When P21/c HfO<sub>2</sub> with 3.12% of the cations replaced by Mg and 6.25% by Ta (stress-free, one quasi-random Hf29Ta2MgO64 cell) is calculated with DFT-PBEsol (remark: not checked against measurements), the mean optical permittivity is 4.99.

We ran HSE06 on r2SCAN geometries on Ga_Zn-doped MgZnO<sub>2</sub> (Pmc21) at 12.5% site fraction, 2.6×10²¹ Ga/cm³ (ordered alloy, periodic array of neutral dopants, at the undoped r2SCAN lattice, no spin-orbit coupling) (remark: this method missed its lab check) and found that its Fermi level above the valence band edge is 5.182 eV, its rise of the absorption edge is 1.366 eV, its optical effective mass of the electrons is 0.550 m_e and its unscreened plasma energy is 2.58 eV.

We ran RPBE//r2SCAN+rVV10 on the ligand transfer F* + BBr3 → Br* + BFBr2, which hands Br to a top Al atom (originally bonded to 5 F) on α-AlF3(01-12) at its fivefold site (1.92 nm² cell) (remark: not checked against measurements) and found that its energy of the most strongly bound state found (relative to the separated reactants) is -0.01 eV.

We ran ωB97M-V/SMD//B3LYP-D4 on the third transition state for cleavage of the Si–Ge bond in the SiGe cluster model SiH<sub>2</sub>(GeH<sub>3</sub>)-GeH<sub>3</sub> by OH⁻ in aqueous solution (2 further explicit waters, etchant at 1 mol/L, associative path; at this point: H transfer) and found that its intrinsic atomic orbital charge on the central Si is 0.89 e and its intrinsic atomic orbital charge on the leaving Ge is -0.11 e.

When the reaction CH3CHCH2* → CH2CHCH2* + H* on Ni-terminated δ-Ni2Si(100) (axes b < a < c) precovered with 13.4 Si per nm² (1.05 nm² cell) is calculated with optB88-vdW//rev-vdW-DF2 (remark: not checked against measurements; the surface itself rearranges), the reaction energy (each species adsorbed separately) is 0.09 eV.

When an O atom (bonded to 4 Ga; 2.61 Å from the defect) at an O vacancy holding one H (charge -1; as H on metal; the missing O was bonded to 3 Ga; nearest metals Ga at 1.4 Å, Ga at 1.5 Å, Ga at 2.6 Å, Ga at 2.8 Å and Ga at 3.4 Å) in amorphous Ga2O3 is calculated with DFT-r2SCAN (remark: such values missed their lab check; a learned potential made the glass; the structure isn't a minimum in HSE06; metals trap two of the electrons), the quadrupole coupling C_Q of ¹⁷O is 2.94 MHz and the field-gradient asymmetry η is 0.86.

We ran LAK on r2SCAN geometries on an O atom (neighbours In at 2.11 Å (which has 4 O), In at 2.14 Å (4 O), In at 2.20 Å (5 O), In at 2.32 Å (6 O); 3.58 Å from the defect) at an O vacancy with one H 4.1 Å away (charge 0; as H on metal; the missing O was bonded to 2 In and 1 Zn; the metals nearest to the vacant site are In at 1.8 Å, In at 1.9 Å, Zn at 2.2 Å, Zn at 2.5 Å and In at 3.5 Å) in reduced-density amorphous InGaZnO<sub>4</sub> (ρ = 5.24 g cm⁻³) (remark: a learned potential made the glass; this form is never the stable one in HSE06) and found that its net s spin on the atom (in its PAW sphere) is 0.004 electrons and its net p spin on the atom (in its PAW sphere) is 0.042 electrons.

We ran transition-state theory on r2SCAN+rVV10 on the etch step (*C)2(*CF)CF + HF(g) → (*C)2CF2 + *CHF (HF breaking the C-C dimer bond) on diamond(100)-(2×1) with 1 F per dimer carbon (2 per dimer) (1.01 nm² cell) (remark: this method missed its lab check on barriers) and found that its log10 of the rate of crossing the barrier in s⁻¹ (from the gas at 1 Torr, per free site, 25 °C) is -97.8, its log10 of the rate of crossing the barrier in s⁻¹ (from the gas at 1 Torr, per free site, 250 °C) is -54.8, its log10 of the rate of crossing the barrier in s⁻¹ (from the gas at 1 Torr, per free site, 600 °C) is -31.9 and its log10 of the rate constant of crossing the barrier in s⁻¹ (from the adsorbed state, 25 °C) is -91.9.